Simulation summary

According to r2SCAN+rVV10, TiAlN2(001) [rock salt (100)] on top of Mo3B2(201) has a separation work of 2.98 J m-2, a closest atomic contact across the interface of 1.58 Å and a Φ(film) − Φ(substrate) of -3.08 eV.
According to r2SCAN+rVV10, MnTiO3(0001) on top of ZnTiO3(0001) has a separation work of 2.08 J m-2, a closest atomic contact across the interface of 2.22 Å and an interfacial dipole of -0.628 eV.
At the r2SCAN+rVV10 level, Mg2Si(111) on top of CaZnF4(001) shows a separation work of 0.907 J m-2, a closest atomic contact across the interface of 1.91 Å and an interfacial dipole of -0.507 eV.
According to r2SCAN+rVV10, I4/mmm Ca4As2O(103) on Pnma Sb2Se3(100) has a separation work of 0.959 J m-2, a closest atomic contact across the interface of 2.38 Å and an interfacial dipole of -0.327 eV.